DFT results

crystal & system & functional & remark & result \\
\hline
BiSbSeS2 & sheet & PBE & - & ionization potential 5.80 eV \\
tetragonal NiZn(110) surface & film thickness 5.7 Å & PBEsol & doubtful & density of states within about 0.2 eV of the Fermi level 0.491 states/eV per atom \\